formula; case; method; remark; XPS chemical shift of Mg 2p3/2 from the substrate component [eV]; initial-state contribution to the Mg 2p3/2 core-level shift relative to the substrate peak [eV]; final-state contribution to the Mg 2p3/2 core-level shift relative to the substrate peak [eV]
bare MgO(100); "surface Mg atom (bonded to 5 O, and to Cl of the adsorbate; 0.2 Å above the adsorbate-free surface's top heavy atom) beside reacted HCl (split into Cl (on Mg) and H (on O)), coverage 0.71 per nm²"; r2SCAN ΔSCF on r2SCAN+rVV10 geometries; "its lab check passed, but had no case like this; other products may be lower"; 0.71; 0.51; 0.20